First-principles data

compound; symmetry; method; remark; result
Cd3Zn4S7; R3m, rhombohedral; SevenNet-l3i5 (machine-learned potential); -; "elastic tensor component C44 16.89 GPa; Poisson's ratio (Voigt–Reuss–Hill average) 0.350; longitudinal sound velocity v_l (polycrystalline) 4.548 km s⁻¹; speed of sound (shear waves, polycrystal) 2.184 km s⁻¹; Debye temperature from elastic constants 258.3 K"
Ga4PAs2Sb; P-42m, tetragonal; PET-OMAD-S (machine-learned potential); -; "elastic tensor component C44 48.42 GPa; Poisson's ratio (Voigt–Reuss–Hill average) 0.249; empirical-model Hv 5.624 GPa; longitudinal sound velocity v_l (polycrystalline) 4.649 km s⁻¹; speed of sound (shear waves, polycrystal) 2.686 km s⁻¹; Debye temperature from elastic constants 310.5 K"
Cd4ZnSe5; I-4m2, tetragonal; PET-OMat-S+D3(BJ) (machine-learned potential); -; "elastic tensor component C44 23.00 GPa; Poisson's ratio (Voigt–Reuss–Hill average) 0.360; longitudinal sound velocity v_l (polycrystalline) 3.651 km s⁻¹; speed of sound (shear waves, polycrystal) 1.709 km s⁻¹; Debye temperature from elastic constants 190.0 K"
PtZn3; P4/mmm, tetragonal; PET-OMat-S (machine-learned potential); -; "elastic tensor component C44 30.09 GPa; Poisson's ratio (Voigt–Reuss–Hill average) 0.397; longitudinal sound velocity v_l (polycrystalline) 3.344 km s⁻¹; speed of sound (shear waves, polycrystal) 1.382 km s⁻¹; Debye temperature from elastic constants 189.0 K"
Li2PdSb; F-43m, cubic; DFT (PBEsol); -; "elastic tensor component C44 59.04 GPa; Poisson's ratio (Voigt–Reuss–Hill average) 0.318"
Ga2Al2AsSb3; P3m1; hybrid DFT (HSE06); -; "elastic tensor component C44 28.40 GPa; Poisson's ratio (Voigt–Reuss–Hill average) 0.250; empirical-model Hv 5.212 GPa; longitudinal sound velocity v_l (polycrystalline) 4.667 km s⁻¹; speed of sound (shear waves, polycrystal) 2.694 km s⁻¹; Debye temperature from elastic constants 294.5 K"
HgGa4P4Te; R3m; PET-OMat-S (machine-learned potential); -; "elastic tensor component C44 0.52 GPa; Poisson's ratio (Voigt–Reuss–Hill average) 0.409"
InScMo2O8; P-3m1, trigonal; PET-MAD-S 1.6 (machine-learned potential); -; "elastic tensor component C44 16.74 GPa; Poisson's ratio (Voigt–Reuss–Hill average) 0.273; longitudinal sound velocity v_l (polycrystalline) 4.048 km s⁻¹; speed of sound (shear waves, polycrystal) 2.263 km s⁻¹; Debye temperature from elastic constants 286.7 K"
NiAlP; F-43m, cubic; DFT (LDA); -; "elastic tensor component C44 77.88 GPa; Poisson's ratio (Voigt–Reuss–Hill average) 0.353; longitudinal sound velocity v_l (polycrystalline) 6.752 km s⁻¹; speed of sound (shear waves, polycrystal) 3.218 km s⁻¹; Debye temperature from elastic constants 459.3 K"
MoGeAs; P3_212, trigonal; MACE-MPA-0 (machine-learned potential); -; "elastic tensor component C44 34.88 GPa; Poisson's ratio (Voigt–Reuss–Hill average) 0.340; longitudinal sound velocity v_l (polycrystalline) 4.979 km s⁻¹; speed of sound (shear waves, polycrystal) 2.451 km s⁻¹; Debye temperature from elastic constants 328.7 K"
PtAu2Al; I-4m2, tetragonal; EAM (force field); doubtful: the cell is unstable against strain in DFT; "elastic tensor component C44 44.60 GPa; Poisson's ratio (Voigt–Reuss–Hill average) 0.406; longitudinal sound velocity v_l (polycrystalline) 3.666 km s⁻¹; speed of sound (shear waves, polycrystal) 1.461 km s⁻¹; Debye temperature from elastic constants 195.3 K"
La2AgNiSb2; P-6m2, hexagonal; PET-OMat-S (machine-learned potential); -; "elastic tensor component C44 39.15 GPa; Poisson's ratio (Voigt–Reuss–Hill average) 0.304; longitudinal sound velocity v_l (polycrystalline) 3.879 km s⁻¹; speed of sound (shear waves, polycrystal) 2.059 km s⁻¹; Debye temperature from elastic constants 232.6 K"